Calculated properties

Cr2SbTe6 (P-31m), (11-20) face, 7.0 Å film | DFT-HSE06 (remark: not the ground state; doubtful) | E_vac − E_F 5.34 eV
TaNb8 (I4/mmm), (100) surface, 4.9 Å film | DFT-PBEsol | E_vac − E_F 3.71 eV